Simulation summary

According to r2SCAN+rVV10 with HSE06 band edges, cubic HfO₂(111) covered by tetragonal TiAl₃(101), coincidence cell 2 (remark: this method failed a lab check: a barrier's change between two metals on one substrate) has an electron barrier of 1.09 eV and a hole barrier of 4.34 eV. According to r2SCAN+rVV10 with HSE06 band edges, hexagonal ZnO(112̄0) covered by monoclinic Pd₇Se₂(001) (remark: this method failed a lab check: a barrier's change between two metals on one substrate) has an electron barrier of 0.601 eV and a hole barrier of 1.92 eV. According to r2SCAN+rVV10 with HSE06 band edges, orthorhombic Ca₂Si(001) covered by cubic ScS(100) (remark: this method failed a lab check: a barrier's change between two metals on one substrate) has an electron barrier of 0.513 eV and a hole barrier of 0.163 eV. According to r2SCAN with HSE06 band edges, MoSi₂ on a GaAs(110) substrate (remark: this method failed a lab check: a barrier's change between two contacts on one III–V crystal; this method failed a lab check: a barrier's change between two nitrides or other such compounds on Si or Ge) has an electron barrier of 0.559 eV and a hole barrier of 0.667 eV. At the r2SCAN with HSE06 band edges level, Os on an AlP(110) substrate (remark: this method failed a lab check: a barrier's change between two contacts on one III–V crystal; this method failed a lab check: a barrier's change between two nitrides or other such compounds on Si or Ge) shows an electron barrier of 0.427 eV and a hole barrier of 1.83 eV. At the r2SCAN with HSE06 band edges level, Lu on a SiGe(001) substrate shows an electron barrier of 0.221 eV and a hole barrier of 0.813 eV. According to r2SCAN+rVV10 with HSE06 band edges, orthorhombic SrV₂O₆(001) covered by cubic Cu(110) (remark: this method failed a lab check: a barrier's change between two metals on one substrate) has an electron barrier of 0.571 eV and a hole barrier of 3.63 eV. According to r2SCAN+rVV10 with HSE06 band edges, cubic YNiBi(110) covered by hexagonal Nb₂AlC(101̄0) (remark: this method failed a lab check: a barrier's change between two metals on one substrate) has an electron barrier of 0.238 eV and a hole barrier of -0.0190 eV.